Simulation summary

Compound & Space group & Case & Method & Surface energy γ [J m-2] \\
\hline
tetragonal TaWSi$_{4}$ & P4/mmm, No. 123 & (101) facet & DFT (r2SCAN) & 2.25 \\
tetragonal Zn$_{4}$PoSe$_{3}$ & I$\bar{4}$2m, No. 121 & (110) facet & DFT (r2SCAN) & 0.34 \\